DFT results

- AuCuNi₆ (space group P2/m): PBEsol+SOC average DOS within approximately ±0.2 eV of the Fermi level 1.528 states/eV per atom, largest local spin magnetic moment μ_spin 0.548 Bohr magnetons, highest atom-resolved orbital moment m_L in absolute value 0.062 Bohr magnetons
- AlInZn₄O₇ (space group P6₃/mmc), -1.6% uniaxial strain along [1-100]: GGA-PBEsol elastic strain energy 1.543 meV/atom, tension-positive uniaxial stress -2.228 GPa
- Al₁₀Ru₂NbTaTi₂ (space group I4/mmm): GAM average DOS within approximately ±0.4 eV of the Fermi level 0.660 states/eV per atom
- Cs₂N₃Br (space group P4/mbm): GGA-PBEsol (remark: without LO-TO splitting) maximum zone-center phonon frequency (no LO-TO splitting) 2160 cm^-1
- TlAt (space group Fm-3m): DFT-LDA bulk modulus B_0 22 GPa
- C₂H₁₀N₂OTe₃W (space group P2₁/c): HSE06+D3 Te-site bond distance averaged over the first neighbor shell 2.670 Å
- Sn₂CuSb₃ (space group Cc), at 2 GPa: r²SCAN average DOS within approximately ±0.4 eV of the Fermi level 0.111 states/eV per atom
- AuCuK₂Br₆ (space group I4/mmm), on the lattice of K2CuAuCl6: GGA-PBEsol theoretical E_gap 0.00 eV
- Y₂Ta₃S₆ (space group R32): GGA-PBEsol theoretical E_gap 0.00 eV
- WPtSe₄ (space group R3̄m): PET-OMat-S (machine-learned potential) (remark: doubtful: it includes the strain energy of another functional's geometry) ΔH_f -0.27 eV atom⁻¹
- Ni₂VTa₃ (space group Fmm2): r²SCAN average DOS within approximately ±0.2 eV of the Fermi level 0.946 states/eV per atom
- Al₃Ga₂BN₆ (space group R3): SCAN+rVV10 (remark: doubtful: it includes the strain energy of another functional's geometry) ΔH_f -1.21 eV atom⁻¹